Computed values

1. TiMoSi2 in Pnma, no spin: r²SCAN mean atomic volume 14.3 A^3/atom
2. NbHfLaO5 in P2/c: r²SCAN calculated density 7.40 g/cc, formation energy with respect to competing phases 136 meV/atom, cohesive energy 7.22 eV per atom, DOS at the Fermi level 0.13 per eV per atom
3. Rh3La2C2 in P63/mmc: r²SCAN calculated density 9.13 g/cc, formation energy with respect to competing phases 218 meV/atom, cohesive energy 5.98 eV per atom, DOS at the Fermi level 0.61 per eV per atom
4. Hf3BC2 in R-3m: r²SCAN calculated density 12.32 g/cc, cohesive energy 7.72 eV per atom, DOS at the Fermi level 0.254 per eV per atom
5. Zr2CrAsSe4 in C2/m: r2SCAN+rVV10 theoretical electronic band gap 0.00 eV
6. Y2La3Si5 in C2/m: r²SCAN calculated density 5.01 g/cc, formation energy with respect to competing phases 8 meV/atom, cohesive energy 5.17 eV per atom, DOS at the Fermi level 0.56 per eV per atom
7. Rh3V5 in Im-3m: a learned potential, on a structure that the potential relaxed and DFT didn't MLIP-relaxed volume (no DFT relaxation) 13.54 A^3/atom, MLIP formation energy (MLIP-relaxed structure, no DFT relaxation) -0.282 eV per atom, MLIP energy above competing phases (MLIP-relaxed structure, no DFT relaxation) 113 meV/atom
8. Tc2TiMn3O9(310) slab in Cc: r2SCAN+U surface energy 1.50 J m⁻²
9. MgAgF4 in Cc: r²SCAN max. atomic moment 0.56 μB, μ_0M_s 0.00 T, ferromagnetic stabilization energy relative to the lowest competing magnetic order -16.1 meV per magnetic atom
10. Ta3N4 in Pnma: r²SCAN E_f -1.15 eV per atom
11. Ti3Fe5Co4Si4 in Fm-3m: r²SCAN calculated density 7.04 g/cc, formation energy with respect to competing phases 53 meV/atom, cohesive energy 5.17 eV per atom, DOS at the Fermi level 0.31 per eV per atom
12. ZrAu2NiO4 in Pm: r2SCAN+U (remark: the magnetic order is undecided) magnetic moment 0.18 Bohr magnetons per atom
13. Fe2Nd2O3Se2 in I4/mmm: r²SCAN (remark: 4f moments left out) magnetic moment 0.00 Bohr magnetons per atom
14. LaRuF7 in P21/c: r2SCAN+rVV10 E_f -3.07 eV per atom
15. Sn4Al2Ru in Pmma: r²SCAN E_f -0.17 eV per atom
16. Ti8OsCu2Te in Cmcm: HSE06+D3 magnetic moment 0.00 Bohr magnetons per atom
17. 6H-SiC: r²SCAN calculated density 3.22 g/cc, formation energy with respect to competing phases -300 meV/atom, cohesive energy 6.44 eV per atom; vs experiment: density 3.2 g/cm³ (α (6H)), cohesive energy 6.34 eV per atom (6H)
18. Mn2Si3O8 in P-4: r²SCAN max. atomic moment 3.96 μB, μ_0M_s 0.00 T, ferromagnetic stabilization energy relative to the lowest competing magnetic order -232 meV per magnetic atom
19. MnBe3 in Pmmn: r²SCAN magnetic moment 0.00 Bohr magnetons per atom
20. AlN9 in Pm-3m: r²SCAN mean atomic volume 23.9 A^3/atom
21. GaMn3N in Cmcm: r²SCAN modulus of elasticity in shear 74 GPa, elastic modulus 181 GPa
22. LaGaMoO6 in Pna21: r²SCAN calculated density 6.05 g/cc, cohesive energy 5.89 eV per atom
23. V2MoO5 in Cmcm: r2SCAN+U max. atomic moment 1.46 μB, μ_0M_s 0.73 T, ferromagnetic stabilization energy relative to the lowest competing magnetic order 7.3 meV per magnetic atom
24. Zr2Sc2O7 in Amm2: HSE theoretical direct band gap 5.04 eV, theoretical Eg (with SOC) 4.82 eV
25. Ti2ZrCu4O8 in P2/m: r²SCAN calculated density 4.99 g/cc, formation energy with respect to competing phases 99 meV/atom, cohesive energy 5.74 eV per atom
26. Zr2GeN4 in Imma: r²SCAN calculated density 5.92 g/cc, formation energy with respect to competing phases 92 meV/atom, cohesive energy 6.08 eV per atom
27. Pd6FeTm in P4/mmm: r²SCAN incompressibility 163 GPa
28. WSnHfSe6 in P1: r2SCAN+rVV10 E_f -0.83 eV per atom
29. RuRe2O6 in P321: r²SCAN theoretical electronic band gap 0.00 eV
30. CuLaBa3As4 in P2/c, NM calculation: r²SCAN mean atomic volume 32.0 A^3/atom
31. RuErO4 in P21/c: r²SCAN calculated density 7.85 g/cc, formation energy with respect to competing phases -34 meV/atom
32. MnAs2O6 in P-31m: HSE theoretical electronic band gap 3.65 eV